Calculated properties

crystal	symmetry	case	lab value	method	remark	result
monoclinic V₃Co₇	C2/m	+0.5% equibiaxial strain in (100)	-	PBEsol	-	density of states within about 0.2 eV of the Fermi level 0.978 states/eV per atom; energy relative to the unstrained cell 0.812 meV/atom; mean in-plane stress, positive in tension 2.453 GPa
rhombohedral Sc₂TiVO₆	R3	-	-	MACE-MPA-0 (machine-learned potential)	not the ground state	volume 11.5 Å³ per atom
tetragonal YCu₂Sn₂	P4/nmm	-2% equibiaxial strain in (001)	-	HSE06	-	density of states within about 0.2 eV of the Fermi level 0.283 states/eV per atom; mean in-plane stress, positive in tension -1.538 GPa
Ti3Te	Pm-3n	-1% uniaxial strain along [001]	-	r²SCAN+SOC	-	volume 17.3 Å³ per atom
TiSSe	-	2D slab, uniaxial strain of +4% in the sheet plane, transverse to the shortest primitive vector	-	LDA	-	energy relative to the unstrained cell 11.72 meV/atom; uniaxial stress, positive in tension 2.824 N/m
cubic MnIr₂Zn	Fm-3m	-	-	r2SCAN	not the ground state	volume 13.6 Å³ per atom
CuMo7	P4/mmm	-	-	PBEsol	-	volume 14.9 Å³ per atom
rhombohedral Ca₄As₂HBr	R-3m	-	-	HSE06	doubtful: it includes the strain energy of another functional's geometry	energy of formation -1.30 eV per atom
orthorhombic Ni₂PtAl₅	Imm2	-	-	SevenNet-l3i5 (machine-learned potential)	-	volume 13.7 Å³ per atom
triclinic BiTe₂I₄	P-1	-	-	rMGGAC	-	calculated smallest direct gap 0.864 eV
Ca2Co2Cu	Immm	spins 120° spiral	-	AM05	-	net moment 0.00 μB per atom
MgTi2O4	Cmcm	-3% biaxial strain in the (001) plane	-	MS-B86bl	-	density of states within about 0.4 eV of the Fermi level 0.386 states/eV per atom
VAl12	Im-3	-	-	TM	-	density of states within about 0.4 eV of the Fermi level 0.531 states/eV per atom
Ba3LaAu4	P4/mmm	-	-	r2SCAN	-	volume 30.4 Å³ per atom
AuRh7	Fm-3m	-	-	HSE12	without LO-TO splitting	top optical phonon 244 cm⁻¹
ZrCd3	Pm-3m	-	-	HSE06	doubtful: it includes the strain energy of another functional's geometry	energy of formation -0.10 eV per atom
monoclinic PbFBr	C2/m	-	-	TASK	doubtful	hole mass (harmonic mean over directions) 1.260 m_e
Au8In	I4/mmm	-0.75% uniaxial strain along [110]	-	r2SCAN	doubtful	density of states within about 0.2 eV of the Fermi level 0.311 states/eV per atom
YB2C	Pmma	on the lattice of UB2C	-	r2SCAN	-	density of states within about 0.2 eV of the Fermi level 0.230 states/eV per atom
AgScInAl	Pmmm	-1.5% uniaxial strain along [010]	-	r2SCAN	-	longest distance from Ag to its first shell of neighbours 3.032 Å; mean transverse strain 0.464 %
hexagonal tungsten diselenide	P-6m2	-	WSe2 (hexagonal, P63/mmc): density 9.2 g/cm³ (298 K)	HSE06+D3	-	lattice constant a 3.266 Å; lattice constant c 20.29 Å; density 9.085 g/cm³; mean distance to the nearest neighbour 2.515 Å; shortest distance from W to its first shell of neighbours 2.514 Å; longest distance from W to its first shell of neighbours 2.515 Å
cubic Cu₄I₃Cl	P-43m	-	-	r2SCAN	-	calculated smallest direct gap 1.356 eV
orthorhombic B₃N₂P	Fmm2	3 GPa	-	r²SCAN+D3(BJ)	-	volume 10.7 Å³ per atom
rhombohedral Mg₂MoInO₆	R3	-1% equibiaxial strain in (0001)	-	SCAN	-	net moment 0.10 μB per atom